Simulation summary

amorphous SiO₂ with 4.1×10¹⁴ OH/cm², reaction O-H* + GaMe3 → O-GaMe2* + CH4 (GaMe3 = trimethylgallium) at a full inhibitor layer of (dimethylamino)trimethylsilane (bound by SiMe3(NMe2) + H* → SiC3H9* + C2H7N; 2.8 per nm²), 10 Pa gas pressure, 1.45 nm² cell by transition-state theory on optB88-vdW//r²SCAN+rVV10 (remark: not checked against measurements; one patch of a glass that a learned potential made; the slab has a lower form; with estimated vibrations) => log10 of the net turnover frequency in s⁻¹ at 150 °C, neglecting competing reactions -14.7, log10 of the net turnover frequency in s⁻¹ at 250 °C, neglecting competing reactions -12.5, log10 of the net turnover frequency in s⁻¹ at 350 °C, neglecting competing reactions -10.9
bare W(110) surface, reaction PC8H19O3* → C8H18 + PHO3* at a full inhibitor layer of octylphosphonic acid (bound by OctPO3H2 → PC8H18O3* + ½ H2; 5.4 per nm²), 1.48 nm² periodic slab model by transition-state theory on optB88-vdW//r²SCAN+rVV10 (remark: r2SCAN+rVV10 missed its lab check on layers' densities and losses; faster ways of decomposing weren't searched; other bonds change too; the products may lie far above their lowest places; with estimated vibrations) => log10 of the net turnover frequency in s⁻¹ at 150 °C, neglecting competing reactions -9.3, log10 of the net turnover frequency in s⁻¹ at 250 °C, neglecting competing reactions -4.9, log10 of the net turnover frequency in s⁻¹ at 350 °C, neglecting competing reactions -2.0, log10 of the net turnover frequency in s⁻¹ at 450 °C, neglecting competing reactions 0.2
bare Cu(111) surface, reaction [C6H5FN]* + HfCl4 → Cl* + [C6H5FN]HfCl3 at a full inhibitor layer of FC6H4NH2 (bound by FC6H4NH2 → C6H5NF* + ½ H2; 5.4 per nm²), less one molecule per cell,, 10 Pa gas pressure, 1.48 nm² cell by transition-state theory on r²SCAN+rVV10 (remark: not checked against measurements; a lower path may exist; from a constrained structure, not a true saddle; the separated products may be too high; the top may be a constrained point on the way into the layer; with estimated vibrations) => log10 of the net turnover frequency in s⁻¹ at 150 °C, neglecting competing reactions -8.9, log10 of the net turnover frequency in s⁻¹ at 250 °C, neglecting competing reactions -7.2, log10 of the net turnover frequency in s⁻¹ at 350 °C, neglecting competing reactions -5.9
bare Ru(0001) surface, reaction TiBr4 → TiBr3* + Br* at a full inhibitor layer of (dimethylamino)trimethylsilane (bound by SiMe3(NMe2) → SiC5H14N* + ½ H2; 1.9 per nm²), less one molecule per cell,, 10 Pa gas pressure, 1.57 nm² cell by transition-state theory on rev-vdW-DF2//r²SCAN+rVV10 (remark: not checked against measurements; an unconfirmed saddle; other bonds change too; the inhibitors move aside, over an unknown barrier; the product can fall back, so it assumes a further step that takes 1 s; with estimated vibrations) => log10 of the net turnover frequency in s⁻¹ at 250 °C, neglecting competing reactions -3.1, log10 of the net turnover frequency in s⁻¹ at 400 °C, neglecting competing reactions -2.3, log10 of the net turnover frequency in s⁻¹ at 550 °C, neglecting competing reactions -1.8
pristine TiN(100), reaction Ru(chd)(CO)3 → Ru(chd)(CO)2* + CO* (Ru(chd)(CO)3 = tricarbonyl(1,3-cyclohexadiene)ruthenium) at a full inhibitor layer of 3-hexyne (bound by hexyne → C6H9* + ½ H2; 2.8 per nm²), 10 Pa gas pressure, 1.78 nm² cell by transition-state theory on rev-vdW-DF2//r²SCAN+rVV10 (remark: not checked against measurements; from a constrained structure, not a true saddle; the product can fall back, so it assumes a further step that takes 1 s; with estimated vibrations) => log10 of the net turnover frequency in s⁻¹ at 150 °C, neglecting competing reactions -25.0, log10 of the net turnover frequency in s⁻¹ at 250 °C, neglecting competing reactions -23.1, log10 of the net turnover frequency in s⁻¹ at 350 °C, neglecting competing reactions -21.9
hydroxylated monoclinic HfO₂(1̄11) surface with 2.3 terminal and 2.3 bridging OH groups per nm², reaction MoCl5 → MoCl4* + Cl*, 10 Pa gas pressure, 1.31 nm² cell by transition-state theory on HSE06-D3(BJ)//r²SCAN+rVV10 (remark: r2SCAN+rVV10 missed its lab check on sticking probabilities; a higher saddle may lie on the way; an unconfirmed saddle; from a constrained structure, not a true saddle; includes a rearrangement of the surface; other bonds change too; the product can fall back, so it assumes a further step that takes 1 s; the saddle covers only part of the step; the saddle may be that of another motion) => log10 of the net turnover frequency in s⁻¹ at 150 °C, neglecting competing reactions 4.2, log10 of the net turnover frequency in s⁻¹ at 250 °C, neglecting competing reactions 4.1, log10 of the net turnover frequency in s⁻¹ at 350 °C, neglecting competing reactions 3.9, log10 of the net turnover frequency in s⁻¹ at 450 °C, neglecting competing reactions 3.5